bare Ni(111), ordered monolayer of the thiol C8H18S (R-SH → RS* + ½ H2, R = octyl), 4.81 molecules per nm², 1 per cell | optB88-vdW on rev-vdW-DF2 geometries (remark: not checked against measurements; uncertain by about 0.2 μB) | change in slab spin moment due to the molecular overlayer (ferromagnetic state) -0.4 μB per molecule